Computed values

transition-state theory on r2SCAN+rVV10 gives the etch step (*Si)SiCl3 + HCl(g) → *SiH + SiCl4(g) (HCl breaking the last Si-Si back bond; once the site has reacted with 2 HCl) on Si(100)-(2×1) passivated with one Cl per dimer atom (two per dimer) (1.18 nm² cell) (remark: this method missed its lab check on barriers; a higher saddle may lie on the way; a lower path may exist; includes the strain of a crowded layer; other bonds change too) a log10 of the rate of crossing the barrier in s⁻¹ (from the gas at 1 Torr, per free site, 25 °C) of -22.9, a log10 of the rate of crossing the barrier in s⁻¹ (from the gas at 1 Torr, per free site, 250 °C) of -11.9, a log10 of the rate of crossing the barrier in s⁻¹ (from the gas at 1 Torr, per free site, 600 °C) of -5.8, a log10 of the rate constant of crossing the barrier in s⁻¹ (from the adsorbed state, 25 °C) of -17.0 and a log10 of the rate constant of crossing the barrier in s⁻¹ (from the adsorbed state, 250 °C) of -5.1.

transition-state theory on ωB97M-V//r2SCAN+rVV10 gives the reaction O-AlMe(OiPr)* + O → O-Al(OiPr)(CH2)* + OH (hydrogen abstraction by a radical; following O-H* + AlMe2(OiPr) → O-AlMe(OiPr)* + CH4; the grafted Al is bonded to one O and one OH of the surface) on α-cristobalite SiO2(101) with single silanols (one OH per surface Si) at 4.9 per nm² (1.63 nm² cell) (remark: not checked against measurements; a lower path may exist) a log10 of the rate of crossing the barrier in s⁻¹ (from the gas at 1 Torr, per free site, 100 °C) of 2.5, a log10 of the rate of crossing the barrier in s⁻¹ (from the gas at 1 Torr, per free site, 200 °C) of 2.9, a log10 of the rate of crossing the barrier in s⁻¹ (from the gas at 1 Torr, per free site, 300 °C) of 3.2 and a log10 of the rate of crossing the barrier in s⁻¹ (from the gas at 1 Torr, per free site, 400 °C) of 3.4.